Computed values

## Cu5O4 (space group Cmmm)
r2SCAN+U results
ρ: 6.27 g/cm3
formation energy with respect to competing phases: 56 meV/atom

## NaSmS2 (space group R-3m)
r2SCAN meta-GGA results
ρ: 4.16 g/cm3
formation energy with respect to competing phases: -112 meV/atom

## Ba2HfReO6 (space group Fm-3m)
r2SCAN meta-GGA results
ρ: 8.79 g/cm3
E_coh: 6.49 eV/atom

## Fe2Ni2PdAs4 (space group P21/m)
r2SCAN+rVV10 results
ρ: 8.39 g/cm3
formation energy with respect to competing phases: 102 meV/atom
E_coh: 4.20 eV/atom
density of states at the Fermi energy: 0.47 per eV per atom

## DyYbHf (space group P312)
r2SCAN meta-GGA results
ρ: 9.55 g/cm3
density of states at the Fermi energy: 1.07 per eV per atom

## WGa9 (space group C2/m)
r2SCAN meta-GGA results
ρ: 6.84 g/cm3
formation energy with respect to competing phases: 46 meV/atom
E_coh: 3.35 eV/atom
density of states at the Fermi energy: 0.19 per eV per atom

## SrCaAu2As2 (space group P-3m1)
r2SCAN meta-GGA results
ρ: 7.90 g/cm3
formation energy with respect to competing phases: -1 meV/atom
E_coh: 3.77 eV/atom
density of states at the Fermi energy: 0.03 per eV per atom

## Ni6GeSb (space group Fm-3m)
r2SCAN meta-GGA results
ρ: 9.54 g/cm3
formation energy with respect to competing phases: 40 meV/atom
density of states at the Fermi energy: 0.44 per eV per atom

## Nb5Fe3 (space group Im-3m)
GGA-PBEsol results
ρ: 8.90 g/cm3
formation energy with respect to competing phases: 94 meV/atom
density of states at the Fermi energy: 0.76 per eV per atom

## CaCr2O4 (space group Pmma)
r2SCAN meta-GGA results
ρ: 4.26 g/cm3
formation energy with respect to competing phases: 19 meV/atom
E_coh: 5.63 eV/atom
lab value: CaCr2O4 (phase not stated): density = 4.8 g/cm³ (pycnometry)

## LiTiO2 (space group I41/amd)
r2SCAN meta-GGA results
ρ: 4.18 g/cm3
formation energy with respect to competing phases: -18 meV/atom
E_coh: 5.86 eV/atom
density of states at the Fermi energy: 0.26 per eV per atom
lab value: LiTiO2 (Fm-3m): density = 3.8 g/cm³ (powder, cubic, disordered Li and Ti)

## Zn3NiTe5 (space group P21)
r2SCAN+rVV10 results
ρ: 6.24 g/cm3
formation energy with respect to competing phases: 64 meV/atom
E_coh: 2.87 eV/atom
density of states at the Fermi energy: 0.22 per eV per atom

## PrCoIn2 (space group Cmmm)
r2SCAN meta-GGA results
ρ: 7.46 g/cm3
formation energy with respect to competing phases: 169 meV/atom
density of states at the Fermi energy: 0.57 per eV per atom

## ThFe2GeC (space group P63/mmc)
r2SCAN meta-GGA results
ρ: 8.81 g/cm3
formation energy with respect to competing phases: 167 meV/atom
E_coh: 5.56 eV/atom
density of states at the Fermi energy: 0.56 per eV per atom

## Cu2SnO5 (space group P21/c)
r2SCAN+rVV10 results
ρ: 6.58 g/cm3
formation energy with respect to competing phases: 58 meV/atom
E_coh: 4.34 eV/atom

## YCr2Mo5O12 (space group R3)
r2SCAN+U results
ρ: 6.11 g/cm3